First-principles data

[HSE06] rutile GeO2 [P4_2/mnm, tetragonal], Ru on the Ge site, charge +1, spin 3/2, about D2h symmetry, nucleus: Ge with 6 O at 1.85 to 1.91 Å, 2.93 Å from the atom with the most spin, mean of 2 alike: C_Q(⁷³Ge) = 13.7 MHz, EFG asymmetry parameter η = 0.71, Voronoi spin population of the atom = 0.011 electrons, integrated s spin density inside the atomic PAW sphere = 0.007 electrons, p-orbital spin population in the atom's PAW sphere = 0.007 electrons, N_d↑ − N_d↓ in the atom's PAW sphere = 0.001 electrons
[r2SCAN on HSE06 geometries] C [Fd-3m, cubic], substitutional Ge next to substitutional N, charge 0, spin 1/2, about Cs symmetry, nucleus: Ge with 1 N at 1.73 Å and 3 C at 1.77 to 1.79 Å, part of the defect, 2.69 Å from the atom with the most spin: C_Q(⁷³Ge) = -52.4 MHz, Voronoi spin population of the atom = 0.001 electrons
[r2SCAN on HSE06 geometries] alpha-Al2O3 [R-3c], C on Al's site next to Ge on Al's site, charge -1, spin 1/2, about C3 symmetry, nucleus: Ge with 3 O at 1.89 Å and 1 C at 1.91 Å, part of the defect and with the most spin (remark: this charge is never the stable one): C_Q(⁷³Ge) = 126 MHz, Voronoi spin population of the atom = 0.462 electrons
[r2SCAN on HSE06 geometries] hexagonal La2O3, Ge on the La site next to a vacant La site, charge -1, spin 1/2, about C1 symmetry, nucleus: Ge with 4 O at 1.76 to 1.79 Å, part of the defect, 3.37 Å from the atom with the most spin (remark: this charge is never the stable one): C_Q(⁷³Ge) = -18.5 MHz, Voronoi spin population of the atom = -0.002 electrons